Simulation summary

crystal & functional & d$_{min}$(adatom–Te) at the lowest-energy adsorption site [Å] & adatom z coordinate at its ground-state site, with the clean surface's topmost atom at z = 0 [Å] & Bader charge at the preferred adsorption site [e] & unsigned Hirshfeld spin moment of the adatom in its ground-state adsorption site [Bohr magnetons] \\
\hline
single Y atom adsorbed on monolayer MoTe$_{2}$ & r2SCAN+rVV10 & 2.96 & 2.10 & 1.04 & 1.35 \\